Computed values

At the r²SCAN level, a Zn atom (bonded to 4 O; 3.03 Å from the defect) at interstitial H (charge +1; as a hydroxyl; nearest metals Zn at 2.5 Å, Ga at 2.5 Å, Zn at 2.5 Å, Ga at 2.7 Å and Zn at 3.0 Å) in amorphous InGaZnO4 of low density (5.53 g/cm³) (remark: not checked against measurements; a learned potential made the glass; without the cell's charged background, about 0.2 eV higher per unit of positive charge; with the core hole its sign may differ) shows an initial-state Zn 1s binding energy relative to the average for zinc in the defect-free film of 0.15 eV and an initial-state chemical shift of the Zn 1s XPS binding energy from the same atom's defect-free value of 0.19 eV.